Computed values

zinc-doped SiGe (F-43m) with a dopant concentration of 3.7×10²⁰ atoms/cm³ (1.56% of the germanium replaced) (ordered alloy phase, periodic dopants in the neutral charge state, undoped r2SCAN lattice vectors, spin-orbit effects omitted) was studied in r²SCAN (remark: the same calculation in HSE06 missed its lab check), where its calculated bandgap shift upon doping, measured between the host-like band edges equals -0.131 eV.

Fd-3m Ge with [Cd_Ge] = 1.4×10²¹ cm⁻³ (3.12% of lattice sites) (periodic arrangement of neutral dopant atoms, undoped bulk r2SCAN cell dimensions, without spin-orbit coupling, E_CBM evaluated at L) was studied in TASK on r²SCAN geometries (remark: the same calculation in HSE06 missed its lab check; the band edge that is followed isn't the host's outermost in this method), where its calculated bandgap shift upon doping, measured between the host-like band edges equals -0.312 eV.

InAs (F-43m) with Pb on 3.12% of the In sites (5.6×10²⁰ cm⁻³) (periodic array of neutral dopants, at the undoped r2SCAN+rVV10 lattice, no spin-orbit coupling) was studied in r²SCAN (remark: not checked against measurements; the doped cell's gap is inverted; its carriers are neither clearly free nor bound), where its calculated bandgap shift upon doping, measured between the host-like band edges equals -0.132 eV.

heavily doped InGaZnO4 (R3m) in which 1.4×10²¹ cerium atoms per cm³ replace 11.1% of the zinc atoms (crystal with separate Ga and Zn layers, neutral dopants in a periodic supercell, undoped r2SCAN lattice parameters, without SOC) was studied in LAK on r²SCAN geometries (remark: the same calculation in HSE06 missed its lab check), where its calculated bandgap shift upon doping, measured between the host-like band edges equals 0.236 eV.

heavily selenium-doped AlN (P63mc, 2.78% of the nitrogen replaced, 1.3×10²¹ dopant atoms/cm³) (dopants neutral and periodically arranged, cell fixed at undoped r2SCAN, Wyckoff site symmetry m, no SOC) was studied in LAK on r²SCAN geometries (remark: not checked against measurements; other states lie between the host-like edges), where its calculated bandgap shift upon doping, measured between the host-like band edges equals -0.043 eV.

Within HSE06 on r²SCAN geometries, α-Ga2O3 (R-3c) with Sn on 6.25% of the Ga sites (2.6×10²¹ cm⁻³) (periodic array of neutral dopants, at the undoped r2SCAN lattice, no spin-orbit coupling) (remark: this method missed its lab check) is found to have a calculated bandgap shift upon doping, measured between the host-like band edges of -0.355 eV.

InSb (F-43m) with Cd on 6.25% of the In sites (9.0×10²⁰ cm⁻³) (periodic array of neutral dopants, at the undoped r2SCAN+rVV10 lattice, no spin-orbit coupling) was studied in HSE06 on r²SCAN geometries (remark: this method missed its lab check), where its calculated bandgap shift upon doping, measured between the host-like band edges equals 0.008 eV.

Within TASK on r²SCAN geometries, InSb (F-43m) with Ge on 6.25% of the In sites (9.0×10²⁰ cm⁻³) (periodic array of neutral dopants, at the undoped r2SCAN+rVV10 lattice, no spin-orbit coupling) (remark: the same calculation in HSE06 missed its lab check) is found to have a calculated bandgap shift upon doping, measured between the host-like band edges of -0.313 eV.

Within TASK on r²SCAN+rVV10 geometries, 2H-WSe2:Te (P63/mmc, [Te] = 6.7×10²⁰ cm⁻³, 2.08% of Se sites) (neutral dopants periodically arranged in the layered bulk, cell fixed to the undoped r2SCAN+rVV10 one, spin-orbit interaction omitted) (remark: the same calculation in HSE06 missed its lab check) is found to have a calculated bandgap shift upon doping, measured between the host-like band edges of -0.018 eV.

Within r²SCAN, InAlP2 (P-4m2) with Zn on 12.5% of the In sites (1.4×10²¹ cm⁻³) (ordered alloy, periodic array of neutral dopants, at the undoped r2SCAN lattice, no spin-orbit coupling) (remark: the same calculation in HSE06 missed its lab check) is found to have a calculated bandgap shift upon doping, measured between the host-like band edges of 0.001 eV.

Within TASK on r²SCAN geometries, InN (P63mc) with Sn on 6.25% of the In sites (2.0×10²¹ cm⁻³) (periodic array of neutral dopants, at the undoped r2SCAN lattice, no spin-orbit coupling) (remark: the same calculation in HSE06 missed its lab check) is found to have a calculated bandgap shift upon doping, measured between the host-like band edges of -0.189 eV.

Within LAK on r²SCAN geometries, germanium-doped BAs (F-43m) with a dopant concentration of 5.7×10²⁰ atoms/cm³ (1.56% of the boron replaced) (neutral dopants on a regular lattice, r2SCAN cell of the dopant-free crystal, SOC off) (remark: the same calculation in HSE06 missed its lab check) is found to have a calculated bandgap shift upon doping, measured between the host-like band edges of -0.050 eV.

bulk BAs (F-43m) in which C substitutes for 3.12% of the B (N_C = 1.1×10²¹ cm⁻³) (neutral dopants on a regular lattice, r2SCAN cell of the dopant-free crystal, SOC off) was studied in r²SCAN (remark: the same calculation in HSE06 missed its lab check), where its calculated bandgap shift upon doping, measured between the host-like band edges equals -0.052 eV.

selenium-doped AlP (F-43m) with a dopant concentration of 3.8×10²⁰ atoms/cm³ (1.56% of the phosphorus replaced) (neutral dopants on a regular lattice, r2SCAN cell of the dopant-free crystal, SOC off) was studied in LAK on r²SCAN geometries (remark: the same calculation in HSE06 missed its lab check), where its calculated bandgap shift upon doping, measured between the host-like band edges equals -0.005 eV.

2H-MoTe2 (P63/mmc) with As on 1.56% of the Te sites (4.1×10²⁰ cm⁻³) (bulk layered crystal, periodic array of neutral dopants, at the undoped r2SCAN+rVV10 lattice, no spin-orbit coupling) was studied in r²SCAN on r²SCAN+rVV10 geometries (remark: the same calculation in HSE06 missed its lab check), where its calculated bandgap shift upon doping, measured between the host-like band edges equals -0.058 eV.

Within TASK on r²SCAN geometries, tin-doped AlSb (F-43m) with a dopant concentration of 5.4×10²⁰ atoms/cm³ (3.12% of the aluminum replaced) (ordered neutral dopants, r2SCAN+rVV10 lattice parameters of the pristine host, spin-orbit coupling neglected) (remark: not checked against measurements) is found to have a calculated bandgap shift upon doping, measured between the host-like band edges of 0.014 eV.